Computed values

optB86b-vdW predicts that a PtSSe (S-Pt-Se from the bottom) on PtSe2 bilayer sliding from AbC AcB to AbC BaC stacking (registry given bottom first, anions in caps, strained to a shared lattice constant a) (remark: not checked against measurements; sensitive to the choice of valence shells) has an interlayer binding energy (in AbC BaC stacking) of 25.62 meV/Å², a sliding barrier (out of AbC BaC stacking) of 36.30 meV per unit cell, a sliding barrier per area (out of AbC BaC stacking) of 3.119 meV/Å², a sliding barrier (out of AbC AcB stacking) of 23.33 meV per unit cell and a peak interlayer shear stress (out of AbC BaC stacking) of 705 MPa. HSE06 predicts that the (H_i–Vac_Ga) defect complex in GaP (charge -1, spin 1/2, about Cs symmetry, nucleus: P with 4 Ga at 2.36 to 2.38 Å, 3.82 Å from the atom with the most spin, mean of 2 alike) (remark: the isotropic part lacks core polarization) has a principal ³¹P hyperfine value (smallest in size) of 23.6 MHz, a principal ³¹P hyperfine value (middle in size) of 24.5 MHz and a principal ³¹P hyperfine value (largest in size) of 77.2 MHz. rev-vdW-DF2 predicts that Si2H6 adsorbed on Si/Ti-terminated Ti5Si3(0001) (remark: this method missed its lab check on binding energies; the program warned about an electronic state) has a harmonic free energy of adsorption at 10 Pa (200 °C) of -1.31 eV, a harmonic free energy of adsorption at 10 Pa (300 °C) of -1.06 eV and a harmonic free energy of adsorption at 10 Pa (400 °C) of -0.81 eV. HSE06 ΔSCF on r2SCAN+rVV10 geometries gives an I atom (bonded to Ti of the surface) of reacted SiH2I2 (split into H2ISi (on O and Ti) and I (on Ti)) on clean anatase TiO2(101) surface (adsorbed at an areal density of 0.86/nm²) (remark: not checked against measurements; other products may be lower) a core-level I 3d5/2 binding-energy shift (relative to I bonded to Si in gaseous SiH2I2) of -2.72 eV.